| Compound | Space group | Theory | Real part of the dielectric function at 633 nm | ε2 at 633 nm |
|---|---|---|---|---|
| VCoAl₂ | P4/mmm | r2SCAN meta-GGA | -2.5 | 18 |
| Sc₃RuPt₂Ge₃ | Amm2 | r2SCAN meta-GGA | 6.6 | 15 |
| MgCrAu₆ | P4/mmm | r2SCAN meta-GGA | -12 | 11 |
| Ca₃Y₃ScS₈ | R3̄m | r2SCAN meta-GGA | 2.6 | 0.63 |
| CaRuIn₄ | Pmma | r2SCAN meta-GGA | 3.2 | 26 |
| Sr2MgAg4Al3 | P-4m2 | r2SCAN meta-GGA | -14 | 11 |
| Ba₂AgIn₃Sn₄ | P4̄m2 | r2SCAN meta-GGA | -0.61 | 24 |
| Rh2In5 | C2/m | r2SCAN meta-GGA | -2.5 | 21 |